First-principles data

r2SCAN+rVV10 run on GaAs (001) (clean, c(4x4) alpha phase), reaction PH3(g) → PH2* + H* (dissociative adsorption; PH2 goes to the Ga atom and H to the As atom) at the two atoms of one dimer (bare Ga and bare As), the dimer is the middle one of its block, 1.28 nm² cell (remark: this method missed its lab check on barriers) finished: activation energy with respect to the adsorbed reactant = 1.35 eV, apparent activation energy (TS relative to the separated reactants) = 0.55 eV, Ea,rev = 1.02 eV
optB88-vdW//rev-vdW-DF2 run on the reaction NbCl5* + H* → NbCl4* + HCl* on Si-terminated NbSi2(10-12) (remark: the same calculation in rev-vdW-DF2 missed its lab check; a lower path, on which other bonds change too, may exist) finished: activation barrier with respect to the separately adsorbed reactants = 2.07 eV
ωB97M-V//r2SCAN+rVV10 run on AlN(0001), with three F for every four top Al atoms, reaction Al* + F* + SiCl4(g) → AlCl* + SiFCl3(g) at a top Al atom (originally bonded to 3 N and 3 F), 1.33 nm² cell (remark: not checked against measurements; the polar slab has an unscreened field) finished: ΔE of ligand uptake = -0.59 eV
detailed balance with unit sticking on rev-vdW-DF2 run on Ni(111) with adsorbed CH3Cl (remark: this method missed its lab check on binding energies) finished: log10(k_des/s⁻¹) at 200 °C = 10.4, log10(k_des/s⁻¹) at 300 °C = 11.1, log10(k_des/s⁻¹) at 400 °C = 11.6
r²SCAN run on missing O atom near the interface of amorphous HfO2 with amorphous InGa3Zn2O8, 0.7 Å into the amorphous InGa3Zn2O8 from interface 2, total charge 0, reaction: the O vacancy + H2 → 2 H on its cations (remark: one path at one site in one model; may include a change elsewhere in the stack; only H's modes are counted, with one too many at the saddle; not checked against measurements) finished: ΔZPE of the forward barrier for H = -0.042 eV, ZPE(TS) − ZPE(initial state), D isotope = -0.029 eV, ΔZPE of the reverse barrier with hydrogen = -0.013 eV, ZPE correction to the reverse activation energy (D) = -0.009 eV, reaction ZPE change, products minus reactants, with ¹H = -0.028 eV, ΔE_ZPE (reaction, D) = -0.020 eV
CCSD(T)//PBE0-D3(BJ) run on the gas-phase reaction Si3H8 + HF → SiH2(SiH3)F + SiH4 (remark: not checked against measurements; the barrier from the reactants' complex may be much higher) finished: single-step enthalpy barrier at 298 K from separated reactants = 159.8 kJ/mol
B3LYP-D4/C-PCM with 12 explicit outer waters run on [Y(SO4)(H2O)7]+ in aqueous media, square antiprismatic, singlet, ligand bound by 1 sulfuryl O; ligand, in any protonation state: sulfate finished: mean bond length from Y to the ligand's sulfuryl O = 2.278 Å, Y–water bond distance (avg.) = 2.435 Å, number of hydrogen bonds donated to outer-sphere water molecules = 11, number of H-bonds accepted from outer-shell waters = 10
HSE06-D3(BJ)//r2SCAN+rVV10 with a ωB97M-V cluster correction run on hydroxylated α-quartz SiO2(0001) (9.7 geminal silanols/nm²), etch step (*O)SiF3 + H2(g) → *OH + SiHF3(g) (H2 breaking the last Si-O back bond; once the site has reacted with 1 HF), 1.44 nm² cell (remark: r2SCAN+rVV10 missed its lab check on barriers) finished: reaction barrier measured from the adsorbed initial state = 2.25 eV, E(TS) − E(separated reactants) = 2.16 eV, activation energy of the reverse reaction starting from the adsorbed products = 1.51 eV
rev-vdW-DF2 run on V6Si5 (space group Ibam) finished: ΔfH at T = 298 K within the harmonic approximation = -0.511 eV per atom
a collision-limit estimate on ωB97M-V//PBE0-D3(BJ) run on the gas-phase reaction ZnMe(iPr) → ZnMe + iPr (remark: not checked against measurements) finished: upper-limit estimate of log10(k∞ / s⁻¹) at T = 200 °C = -9.9, upper-limit estimate of log10(k∞ / s⁻¹) at T = 300 °C = -4.9, upper-limit estimate of log10(k∞ / s⁻¹) at T = 400 °C = -1.4
RPBE//r2SCAN+rVV10 run on monoclinic ZrO2(-111) with a bridging hydroxyl coverage of 4.5 OH/nm², reaction O-H* + GaMe3 → O-GaMe2* + CH4 (first ligand exchange), 1.33 nm² cell (remark: not checked against measurements) finished: precursor-state adsorption energy before reaction (negative = bound) = -0.03 eV, reaction energy from separated reactants to separated products = -0.09 eV, reaction energy at the most stable site found, from separated reactants to separated products = -1.02 eV, E(adsorbed products) − E(separated reactants), before desorption = 0.05 eV, product desorption energy = -0.15 eV
dielectric-dependent range-separated hybrid r2SCAN run on free-standing monolayer phosphorene (remark: such values missed their lab check) finished: EV relative to E_vac = -5.76 eV
r2SCAN-D4//ωB97X-D3(BJ) run on the gas-phase dissociative ionization e⁻ + ZrH2F → ZrH2 + F⁺ + 2 e⁻ (remark: not checked against measurements) finished: Eth (thermochemical, 0 K) = 24.38 eV
LDA on r2SCAN+rVV10 geometries run on the 180° domain wall on (10-10) in wurtzite Al0.574Mg0.213Hf0.213N, the zigzag inversion boundary IDB*, one random arrangement of 216 sites (remark: not checked against measurements) finished: domain-wall energy = 183 mJ/m², average activation energy per unit wall area for moving a flat domain wall by one step = 230 mJ/m²
harmonic transition-state theory on optB88-vdW//rev-vdW-DF2 run on SiHCl* dissociation to SiCl* + H* over Si-terminated TiSi(210) (lattice constants b < c < a) (remark: the same calculation in rev-vdW-DF2 missed its lab check on barriers) finished: base-10 logarithm of the forward reaction rate constant in s⁻¹ at 200 °C = 6.2, base-10 logarithm of the forward reaction rate constant in s⁻¹ at 300 °C = 7.5, base-10 logarithm of the forward reaction rate constant in s⁻¹ at 400 °C = 8.4, common logarithm of the rate constant of the back reaction in s⁻¹ per site, at 300 °C and unit coverages = 9.2
r2SCAN+rVV10 run on bare Ru(0001) slab, reaction MoCl5 → MoCl4* + Cl* at a full inhibitor layer of trimethoxy(propyl)silane (bound by Si(nPr)(OMe)3 → SiC6H15O3* + ½ H2; 1.9 per nm²), 1.57 nm² cell (remark: an unconfirmed saddle; the inhibitors move aside, over an unknown barrier) finished: qB(reacting Ru, TS) from Bader charge analysis = 0.13 e, qB(reacting Mo, TS) from Bader charge analysis = 1.46 e, qB(reacting Cl, TS) from Bader charge analysis = -0.54 e
r²SCAN run on InGaZnO4 (amorphous, low density, 4.75 g/cm³), Zn atom (bonded to 4 O; 3.24 Å from the defect) at interstitial H (charge -1; as a hydroxyl; nearest metals Zn at 2.6 Å, In at 2.7 Å, Ga at 2.7 Å, Zn at 2.8 Å and Ga at 2.9 Å) (remark: not checked against measurements; a learned potential made the glass; metals trap two of the electrons, and in HSE06 such forms are almost never as stable as charge +1; includes a lasting rearrangement of the glass; without the cell's charged background, about 0.2 eV higher per unit of positive charge; with the core hole its sign may differ) finished: initial-state Zn 1s core-level binding energy shift relative to the Zn average in the defect-free film = 0.01 eV, initial-state ΔBE(Zn 1s) vs. the same atom without the defect = -0.17 eV
r2SCAN+rVV10 run on wurtzite AlN with Zn on 8.33% of the cation sites and Zr on 8.33% of the cation sites, (0001) film at +1% biaxial strain, one quasi-random Al40Zn4Zr4N48 cell (remark: not checked against measurements) finished: κ⊥ (static, perpendicular to c, fixed strain) = 9.01, static dielectric tensor component ε33 at fixed strain = 12.00
r2SCAN+rVV10 run on Li and Si co-doped wurtzite AlN (4.17% and 8.33% of cation sites, respectively), stress-free, one quasi-random Al42Si4Li2N48 cell, single domain (remark: not checked against measurements) finished: e33 piezoelectric coefficient = 1.49 C m⁻², e31 piezoelectric coefficient = -0.57 C m⁻², e15 piezoelectric coefficient = -0.30 C m⁻², effective thin-film piezoelectric coefficient e31,f = -0.99 C m⁻²
PBE0-D3(BJ)//ωB97X-D3(BJ) run on the gas-phase dissociative electron attachment e⁻ + IrF2(NH2) → IrF2⁻ + NH2 (remark: not checked against measurements) finished: Eth (thermochemical, 0 K) = 0.09 eV
r2SCAN + defect scattering theory run on Mo3Al (space group Pm-3n), molybdenum-site nickel (Ni_Mo) (remark: not checked against measurements) finished: dρ_0/dc (c → 0) = 56.0 μΩ cm per at.%
transition-state theory on r2SCAN+rVV10 run on bare W(110) slab, tetrakis(dimethylamido)hafnium adsorbed on a full inhibitor layer of N,N-dimethylaniline (bound by PhNMe2 → C8H10N* + ½ H2; 2.0 per nm²), less one molecule per cell,, 1.48 nm² cell, gas at 10 Pa (remark: not checked against measurements; with estimated vibrations) finished: log10(equilibrium coverage) of the molecularly adsorbed species at 250 °C, as a fraction of sites and with reactions neglected = -6.7
r2SCAN-D4//ωB97X-D3(BJ) run on the gas-phase dissociative electron attachment e⁻ + SiMeI3 → SiMeI2⁻ + I (remark: not checked against measurements) finished: Eth (thermochemical, 0 K) = 0.53 eV
scalar-relativistic LDA run on isolated neutral Na–Co atom pair, lowest electronic state found, relative to the separate atoms (remark: not checked against measurements) finished: interaction energy at a separation of 0.45 Å = 794.4 eV, interaction energy at a separation of 0.5 Å = 575.2 eV, interaction energy at a separation of 0.6 Å = 323.5 eV, interaction energy at a separation of 0.7 Å = 195.7 eV, interaction energy at a separation of 0.8 Å = 121.8 eV, interaction energy at a separation of 0.9 Å = 74.75 eV